Calculated properties

[spin-polarized r2SCAN+rVV10 on geometries relaxed without spin] polar o-phase (Pca21) ZrO₂(001) with RuAl(110) top and bottom contacts shorted together, 8 cation planes thick, CsCl-type RuAl strained to fit the film, abrupt single-domain model, polarization counted from cubic fluorite (remark: the same calculation in r2SCAN+rVV10 missed its lab check; includes any change in the interface's bonding): change in the electron barrier on polarization switching (pointing away from the electrode minus toward it) = -0.41 eV
[PBEsol with a finer k-mesh on r2SCAN+rVV10 geometries] Pca2_1 Hf₀.₅Zr₀.₅O₂(001) ferroelectric capacitor with Si-terminated CoSi₂(001) electrodes under short-circuit boundary conditions, 8 cation planes thick, ordered alloy, fluorite-type CoSi2 strained to fit the film, abrupt single-domain model, polarization counted from cubic fluorite, with 1/2 O added for each outermost cation at its top interface, at the top electrode (remark: the same calculation in r2SCAN+rVV10 missed its lab check; the electrode is strained by up to 5.1%; includes any change in the interface's bonding): change in the electron barrier on polarization switching (pointing away from the electrode minus toward it) = 1.29 eV
[TASK on r2SCAN+rVV10 geometries] ferroelectric o-phase (Pca21) Hf₀.₅Zr₀.₅O₂ (001) layer between two grounded Ti-terminated TiN (111) contacts, 8 cation planes thick, ordered alloy, rock-salt TiN strained to fit the film, abrupt single-domain model, polarization counted from cubic fluorite, with Ta in place of the metal of the electrode's first plane at its top interface, at the bottom electrode (remark: the same calculation in r2SCAN+rVV10 missed its lab check; includes any change in the interface's bonding): change in the electron barrier on polarization switching (pointing away from the electrode minus toward it) = 0.69 eV
[RPBE on r2SCAN+rVV10 geometries] ferroelectric o-phase (Pca21) Hf₀.₅Zr₀.₅O₂ (001) layer between two grounded W (110) contacts, 8 cation planes thick, ordered alloy, bcc W strained to fit the film, abrupt single-domain model, polarization counted from cubic fluorite, with Mo in place of all the outermost cations and 1 O added for each outermost cation at its top interface, at the top electrode (remark: the same calculation in r2SCAN+rVV10 missed its lab check; sensitive to spin; includes any change in the interface's bonding): change in the electron barrier on polarization switching (pointing away from the electrode minus toward it) = 0.00 eV
[LDA on r2SCAN+rVV10 geometries] wurtzite-type Al₀.₇₅Y₀.₂₅N(0001) capacitor with Zr-terminated ZrN(111) electrodes at zero bias, 8 cation planes thick, ordered alloy with zigzag chains of the rarer cation, rock-salt ZrN strained to fit the film, abrupt single-domain model (remark: the same calculation in r2SCAN+rVV10 missed its lab check; carriers spilled into the film in r2SCAN+rVV10, so barriers and fields reflect a pinned band edge, not the interface; includes any change in the interface's bonding): change in the electron barrier on polarization switching (pointing away from the electrode minus toward it) = -1.56 eV
[PBEsol on r2SCAN+rVV10 geometries] a shorted capacitor of polar (Pca21) Hf0.5Zr0.5O2 (111) between Ru(0001) electrodes, 6 cation planes thick, ordered alloy, hcp Ru strained to fit the film, abrupt single-domain model, polarization counted from cubic fluorite, with Nb in place of the metal of the electrode's first plane at its top interface, at the top electrode (remark: the same calculation in r2SCAN+rVV10 missed its lab check; includes any change in the interface's bonding): change in the electron barrier on polarization switching (pointing away from the electrode minus toward it) = -0.23 eV
[spin-polarized r2SCAN+rVV10 on geometries relaxed without spin] wurtzite Al₀.₆₇Sc₀.₃₃N(0001) film sandwiched between two Mo(110) electrodes under short-circuit boundary conditions, 8 cation planes thick, ordered alloy with zigzag chains of the rarer cation, bcc Mo strained to fit the film, single domain, with Mg in place of all the outermost cations at its top interface, at the top electrode (remark: the same calculation in r2SCAN+rVV10 missed its lab check; an interface reacted; includes any change in the interface's bonding): change in the electron barrier on polarization switching (pointing away from the electrode minus toward it) = 0.63 eV
[TASK on r2SCAN+rVV10 geometries] ferroelectric o-phase (Pca21) Hf₀.₅Zr₀.₅O₂ (001) layer between two grounded N-terminated NbN (111) contacts, 8 cation planes thick, ordered alloy, rock-salt NbN strained to fit the film, abrupt single-domain model, polarization counted from cubic fluorite (remark: the same calculation in r2SCAN+rVV10 missed its lab check; an electrode reconstructed; includes any change in the interface's bonding): change in the electron barrier on polarization switching (pointing away from the electrode minus toward it) = -1.93 eV
[LDA on r2SCAN+rVV10 geometries] FE PbZr₀.₅Ti₀.₅O₃ (tetragonal, P4mm, (001) orientation) contacted on both sides by TiN(001) electrodes shorted together, 17 cation planes thick, ending in PbO, ordered alloy, rock-salt TiN strained to fit the film, abrupt single-domain model (remark: the same calculation in r2SCAN+rVV10 missed its lab check; the electrode is strained by up to 5.5%; sensitive to spin; a band edge is near the Fermi level in r2SCAN+rVV10, so carriers may spill into the film; electrons in the film probably pin an interface's barrier; includes any change in the interface's bonding): change in the electron barrier on polarization switching (pointing away from the electrode minus toward it) = -0.39 eV
[LDA on r2SCAN+rVV10 geometries] metal-ferroelectric-metal stack of (001)-oriented P4mm PbZr₀.₅Ti₀.₅O₃ and Cr(001) electrodes at zero bias, 16 cation planes thick, ending in (Zr,Ti)O2 below and PbO above, ordered alloy, bcc Cr strained to fit the film, abrupt single-domain model, at the top electrode (remark: the same calculation in r2SCAN+rVV10 missed its lab check; sensitive to spin; a band edge may be pinned at the Fermi level; carriers spilled into the film in r2SCAN+rVV10, so barriers and fields reflect a pinned band edge, not the interface; electrons in the film probably pin an interface's barrier; includes any change in the interface's bonding): change in the electron barrier on polarization switching (pointing away from the electrode minus toward it) = -0.06 eV
[TASK on r2SCAN+rVV10 geometries] short-circuited MoSi₂(110)/wurtzite Al₀.₈₆Sc₀.₁₄N(0001)/MoSi₂(110) capacitor, 8 cation planes thick, ordered alloy with zigzag chains of the rarer cation, tetragonal MoSi2 strained to fit the film, abrupt single-domain model (remark: the same calculation in r2SCAN+rVV10 missed its lab check; the electrode is strained by up to 7.5%; an electrode reconstructed; includes any change in the interface's bonding): change in the electron barrier on polarization switching (pointing away from the electrode minus toward it) = -0.29 eV
[RPBE on r2SCAN+rVV10 geometries] ferroelectric o-phase (Pca21) Hf₀.₅Zr₀.₅O₂ (001) layer between two grounded Mo (110) contacts, 8 cation planes thick, ordered alloy, bcc Mo strained to fit the film, abrupt single-domain model, polarization counted from cubic fluorite, with 1/2 O removed and 1/2 F added for each outermost cation at its top interface, at the bottom electrode (remark: the same calculation in r2SCAN+rVV10 missed its lab check; includes any change in the interface's bonding): change in the electron barrier on polarization switching (pointing away from the electrode minus toward it) = 0.04 eV
[LDA on r2SCAN+rVV10 geometries] a shorted capacitor of polar (Pca21) ZrO2 (001) between C-ended TaC(111) electrodes, 8 cation planes thick, rock-salt TaC strained to fit the film, abrupt single-domain model, polarization counted from cubic fluorite (remark: the same calculation in r2SCAN+rVV10 missed its lab check; an electrode reconstructed; includes any change in the interface's bonding): change in the electron barrier on polarization switching (pointing away from the electrode minus toward it) = -0.35 eV
[PBEsol with a finer k-mesh on r2SCAN+rVV10 geometries] ferroelectric o-phase (Pca21) HfO₂ (001) layer between two grounded W (110) contacts, 8 cation planes thick, bcc W strained to fit the film, abrupt single-domain model, polarization counted from cubic fluorite, with 1/2 O removed for each outermost cation at its top interface, at the bottom electrode (remark: the same calculation in r2SCAN+rVV10 missed its lab check; includes any change in the interface's bonding): change in the electron barrier on polarization switching (pointing away from the electrode minus toward it) = -0.62 eV
[PBEsol with a finer k-mesh on r2SCAN+rVV10 geometries] ferroelectric o-phase (Pca21) ZrO₂ (001) layer between two grounded Ti-terminated TiN (111) contacts, 8 cation planes thick, rock-salt TiN strained to fit the film, abrupt single-domain model, polarization counted from cubic fluorite, with 1/2 F added for each outermost cation at its top interface, at the bottom electrode (remark: the same calculation in r2SCAN+rVV10 missed its lab check; a band edge is near the Fermi level in r2SCAN+rVV10, so carriers may spill into the film; electrons in the film probably pin an interface's barrier; includes any change in the interface's bonding): change in the electron barrier on polarization switching (pointing away from the electrode minus toward it) = 0.47 eV
[RPBE on r2SCAN+rVV10 geometries] ferroelectric o-phase (Pca21) ZrO₂ (001) layer between two grounded Mo-terminated MoN (0001) contacts, 8 cation planes thick, NiAs-type MoN strained to fit the film, abrupt single-domain model, polarization counted from cubic fluorite (remark: the same calculation in r2SCAN+rVV10 missed its lab check; the electrode is strained by up to 7.6%; includes any change in the interface's bonding): change in the electron barrier on polarization switching (pointing away from the electrode minus toward it) = -0.89 eV
[TASK on r2SCAN+rVV10 geometries] a shorted capacitor of tetragonal (P4mm) PbZr0.5Ti0.5O3 (001) between Au(001) electrodes, 17 cation planes thick, ending in (Zr,Ti)O2, ordered alloy, fcc Au strained to fit the film, abrupt single-domain model (remark: the same calculation in r2SCAN+rVV10 missed its lab check; sensitive to the k-mesh; includes any change in the interface's bonding): change in the electron barrier on polarization switching (pointing away from the electrode minus toward it) = 1.40 eV
[r2SCAN+rVV10] ferroelectric o-phase (Pca21) Hf₀.₅Zr₀.₅O₂ (001) layer between two grounded Ta-terminated TaN (111) contacts, 8 cation planes thick, ordered alloy, rock-salt TaN strained to fit the film, abrupt single-domain model, polarization counted from cubic fluorite, with 1/2 N added for each outermost cation at its top interface, at the bottom electrode (remark: this method missed its lab check; an electrode reconstructed; includes any change in the interface's bonding): change in the electron barrier on polarization switching (pointing away from the electrode minus toward it) = -0.76 eV, effective screening length = -0.057 Å
[TASK on r2SCAN+rVV10 geometries] Pca2_1 Hf₀.₅Zr₀.₅O₂(111) ferroelectric capacitor with Pt(111) electrodes under short-circuit boundary conditions, 6 cation planes thick, ordered alloy, fcc Pt strained to fit the film, abrupt single-domain model, polarization counted from cubic fluorite, with 1/2 H added for each outermost cation at its top interface, at the top electrode (remark: the same calculation in r2SCAN+rVV10 missed its lab check; an electrode reconstructed; includes any change in the interface's bonding): change in the electron barrier on polarization switching (pointing away from the electrode minus toward it) = -0.06 eV
[LDA on r2SCAN+rVV10 geometries] ferroelectric o-phase (Pca21) Hf₀.₅Zr₀.₅O₂ (001) layer between two grounded O-terminated RuO₂ (100) contacts, 8 cation planes thick, ordered alloy, rutile RuO2 strained to fit the film, abrupt single-domain model, polarization counted from cubic fluorite, with 1/2 N added for each outermost cation at its top interface, at the top electrode (remark: the same calculation in r2SCAN+rVV10 missed its lab check; sensitive to spin; includes any change in the interface's bonding): change in the electron barrier on polarization switching (pointing away from the electrode minus toward it) = 0.03 eV
[PBEsol with a finer k-mesh on r2SCAN+rVV10 geometries] wurtzite Al₀.₆₇Sc₀.₃₃N(0001) film sandwiched between two W(110) electrodes under short-circuit boundary conditions, 8 cation planes thick, ordered alloy with zigzag chains of the rarer cation, bcc W strained to fit the film, abrupt single-domain model, with 1/3 N added for each outermost cation at its top interface, at the bottom electrode (remark: the same calculation in r2SCAN+rVV10 missed its lab check; includes any change in the interface's bonding): change in the electron barrier on polarization switching (pointing away from the electrode minus toward it) = -0.47 eV
[PBEsol on r2SCAN+rVV10 geometries] shorted capacitor of wurtzite Al0.67Sc0.33N (0001) on Pt(111) and under Zr-ended ZrN(111), 8 cation planes thick, ordered alloy with zigzag chains of the rarer cation, fcc Pt and rock-salt ZrN strained to fit the film, abrupt single-domain model, at the bottom electrode (remark: the same calculation in r2SCAN+rVV10 missed its lab check; a band edge may be pinned at the Fermi level; includes any change in the interface's bonding): change in the electron barrier on polarization switching (pointing away from the electrode minus toward it) = -0.55 eV
[r2SCAN+rVV10] ferroelectric o-phase (Pca21) HfO₂ (001) layer between two grounded Ti-terminated TiN (111) contacts, 8 cation planes thick, rock-salt TiN strained to fit the film, abrupt single-domain model, polarization counted from cubic fluorite, with 1/2 O added for each outermost cation at its top interface, at the top electrode (remark: this method missed its lab check; includes any change in the interface's bonding): change in the electron barrier on polarization switching (pointing away from the electrode minus toward it) = 0.11 eV, effective screening length = 0.009 Å
[r2SCAN+rVV10] polar o-phase (Pca21) ZrO₂(001) with CoAl(110) top and bottom contacts shorted together, 8 cation planes thick, CsCl-type CoAl strained to fit the film, abrupt single-domain model, polarization counted from cubic fluorite (remark: this method missed its lab check; the electrode is strained by up to 6.5%; sensitive to spin; includes any change in the interface's bonding): change in the electron barrier on polarization switching (pointing away from the electrode minus toward it) = -1.12 eV, effective screening length = -0.072 Å